Simulation summary

At the HSE06 level, C substituting for N in Li7AuN2 in Cmmm (1 in 12) shows a calculated largest spacing between adjacent energy levels near the Fermi level of 0.266 eV, a calculated gap between the highest occupied and lowest unoccupied levels of 0.266 eV, a net spin magnetic moment per cell of 1 μB and a max. atomic spin moment ms of 0.559 μB. At the LDA level, the (112̄0) face of Pb₂SnSSe₂ in #164 (8.5 Å thick layer) (remark: doubtful: it includes the strain energy of another functional's geometry) shows an E_surf of 0.45 J/m^2. According to MGGAC, Ba₂SmCu₃O₆ in #123 has a total magnetic moment per atom of 0.36 μ_B/atom. At the HISS level, the (100) face of ordered In₀.₈Ga₀.₂As in #82 (9.5 Å thick layer) shows a valence band maximum below the vacuum level of 5.09 eV. At the HSE06 level, Zr₄AlN₂ in #63 shows an average DOS within approximately ±0.4 eV of the Fermi level of 0.324 states/eV per atom, a G_VRH of 105.7 GPa, a Young's modulus E in the Hill approximation of 263.2 GPa and a Poisson's ratio νH in the Hill approximation of 0.245. At the PET-OMat-S (machine-learned potential) level, ZrCoGe in #129 shows a bulk modulus K of 151 GPa. According to r2SCAN, perovskite SmRhO₃ (remark: doubtful: it includes the strain energy of another functional's geometry) has an E_f of -2.29 eV atom⁻¹. According to LDA, the (112̄0) face of ordered ZnS₀.₄Se₀.₂Te₀.₄ in #160 (4.0 Å thick layer) has a calculated smallest valence-to-conduction band gap at the same k-point of 2.748 eV.